{"compound": "Co₃AgCu₄", "space_group": "Pmm2, #25", "method": "HSE", "remark": "doubtful: it includes the strain energy of another functional's geometry", "formation enthalpy [eV per atom]": 0.14}
{"compound": "Li₅AgCu", "space_group": "Imm2, #44", "method": "r²SCAN", "formation enthalpy [eV per atom]": -0.02}
{"compound": "Mn5PtCo6", "space_group": "Cmmm", "method": "r²SCAN", "formation enthalpy [eV per atom]": -0.18}
{"compound": "FeRh2Ga3", "space_group": "P4/mmm", "method": "PET-OMat-S (machine-learned potential)", "formation enthalpy [eV per atom]": -0.46}
{"compound": "AgPd₂Sn₄", "space_group": "R3̄m, #166", "method": "LDA", "formation enthalpy [eV per atom]": -0.31}
{"compound": "CrRh₂", "space_group": "I4/mmm, #139", "method": "GGA-PBEsol", "formation enthalpy [eV per atom]": -0.09}
{"compound": "Au₅Zn₄Ge", "space_group": "P4/mmm, #123", "method": "PET-OMat-S (machine-learned potential)", "remark": "doubtful: it relaxed to a cell whose proportions differ from the given one's by over 8%", "formation enthalpy [eV per atom]": -0.15}
{"compound": "zinc diarsenide (ZnAs₂)", "space_group": "P3̄m1, #164", "method": "LDA", "formation enthalpy [eV per atom]": 0.09, "experiment": "ZnAs2 (P21/c): formation enthalpy -41.8 kJ/mol (single crystal, 298.15 K)"}
{"compound": "Pb2Zn2SeTe3", "space_group": "P3m1", "method": "r²SCAN", "formation enthalpy [eV per atom]": -0.44}
{"compound": "Sc₅PdGe₄", "space_group": "P4/mmm, #123", "method": "AM05", "remark": "doubtful: it includes the strain energy of another functional's geometry", "formation enthalpy [eV per atom]": -0.71}
{"compound": "rock-salt yttrium(III) nitride", "method": "r²SCAN", "formation enthalpy [eV per atom]": -1.98, "experiment": "formation enthalpy -71.5 kcal/mol (fcc, 298 K)"}
{"compound": "CsCu₂Br₃", "space_group": "Cmcm, #63", "method": "rSCAN", "remark": "doubtful: it includes the strain energy of another functional's geometry", "formation enthalpy [eV per atom]": -1.01}
{"compound": "Ti2IrCo", "space_group": "R-3m", "method": "MACE-MPA-0 (machine-learned potential)", "formation enthalpy [eV per atom]": -0.65}
{"compound": "MnRh₂Al", "space_group": "P4/mmm, #123", "method": "LDA", "formation enthalpy [eV per atom]": -0.57}
{"compound": "magnesium zirconium trioxide (MgZrO₃)", "space_group": "P4mm, #99", "method": "MS2", "formation enthalpy [eV per atom]": -2.95}
{"compound": "C₁₀H₈N₂Se₂", "space_group": "P2₁/c, #14", "method": "r2SCAN+D3(BJ)", "remark": "doubtful: it includes the strain energy of another functional's geometry", "formation enthalpy [eV per atom]": 0.00}
{"compound": "Mo3Ru2Ni", "space_group": "P-6m2", "method": "vdW-DF-cx", "remark": "doubtful: it includes the strain energy of another functional's geometry", "formation enthalpy [eV per atom]": 0.10}
{"compound": "AuHg₅", "space_group": "P2₁/m, #11", "method": "r²SCAN", "formation enthalpy [eV per atom]": 0.06}
{"compound": "La2OsFeSi4", "space_group": "Amm2", "method": "N12", "formation enthalpy [eV per atom]": -0.87}
{"compound": "CaTl₂Bi₂", "space_group": "Cmcm, #63", "method": "LDA", "remark": "doubtful: it includes the strain energy of another functional's geometry", "formation enthalpy [eV per atom]": -0.34}
{"compound": "Mg₃Pb₃Se₅Te", "space_group": "P3m1, #156", "method": "GGA-PBEsol", "formation enthalpy [eV per atom]": -0.70}
{"compound": "GaPd₆Te", "space_group": "P4/mmm, #123", "method": "PET-OMat-S (machine-learned potential)", "formation enthalpy [eV per atom]": -0.34}
{"compound": "Mg₂LaSi₂", "space_group": "P4/mmm, #123", "method": "RPA@r2SCAN", "formation enthalpy [eV per atom]": -0.49}
{"compound": "Pt2NiAg3", "space_group": "C2/m", "method": "GGA-PBEsol", "formation enthalpy [eV per atom]": 0.04}